DFT results

According to TM, a (0 1 0)-oriented ordered In0.8Al0.2N surface (Cm, monoclinic) (6.9 Å thick layer) has an electron affinity of 4.47 eV.
At the r2SCAN meta-GGA level, Zr2Pd3NiAl2 (P3m1, trigonal) shows a lattice constant a of 4.231 Å, a lattice constant c of 8.492 Å, a density of 7.749 g/cm³, a mean distance to the nearest neighbour of 2.596 Å and a shortest distance between two atoms of 2.512 Å.
According to SOGGA, Ca2Cu3Zn (P63/mmc) has a density of states within about 0.4 eV of the Fermi level of 0.545 states/eV per atom.
According to HSE06+D3(BJ), a neutral Ca interstitial in CaH2O2 (P-3m1) (45-atom cell, from the pure elements) (remark: doubtful: it includes the strain energy of another functional's geometry) has a defect formation energy of 2.43 eV.
According to DFT-LDA, As substituting for O (next to 4 Cu) in Ag2Cu2O3 (Fddd) (1 in 12) (remark: doubtful: it includes the strain energy of another functional's geometry) has a substitution energy of 2.11 eV.
According to r²SCAN+D3(BJ)-ATM, the (11-20) surface of HfZrCu6 (R-3) (3.7 Å film) has a density of states within about 0.2 eV of the Fermi level of 0.855 states/eV per atom.
According to DFT (PBEsol), substitutional Cd on the Mg site (Cd_Mg) in MgTiZn6 (P4/mmm, tetragonal) (sublattice concentration 1/4) has a substitution energy of 0.44 eV.
According to r2SCAN meta-GGA, GaAl2BP4 (Amm2, orthorhombic) has a lattice constant a of 3.695 Å, a lattice constant b of 7.413 Å and a lattice constant c of 10.62 Å.
At the r2SCAN meta-GGA level, a neutral Ta monovacancy (V_Ta) (6-fold site) in Ba2Ta5O9 (P4/mmm, tetragonal) (relative to the pure elements, supercell of 32 atoms) shows a defect formation energy of 4.79 eV.
At the DFT-LDA level, HfZr3Ti4As4 (Amm2) (remark: doubtful: it includes the strain energy of another functional's geometry) shows an energy of formation of -1.05 eV/atom.
According to HSE06 hybrid DFT, substitutional B on the Ga site (B_Ga) in corundum-type Ga2O3 (sublattice concentration 1/16) has a calculated widest gap near the Fermi level of 4.518 eV and a calculated gap between filled and empty levels of 4.518 eV. Experiment gives undoped Ga2O3 (α, corundum, R-3c) a band gap of 5.1 eV.
At the DFT-LDA level, Y2PTe (R3m, rhombohedral) (remark: doubtful: it includes the strain energy of another functional's geometry) shows an energy of formation of -1.61 eV/atom.
According to DFT (PBEsol), Ta5Mo2 (R-3m, rhombohedral) has a density of states within about 0.2 eV of the Fermi level of 0.967 states/eV per atom.
At the r²SCAN+rVV10 level, ZrTi2NiSi4 (Pm, monoclinic) shows a density of states within about 0.4 eV of the Fermi level of 0.541 states/eV per atom.
At the HSE06 hybrid DFT level, WRu4Al3 (I4/mmm, tetragonal) shows a calculated band gap of 0.00 eV.
According to PBEsol+DMFT, a (1 0 0)-oriented RhNiCu2 surface (I-4m2, tetragonal) (3.6 Å thick layer) has a calculated band gap of 0.00 eV.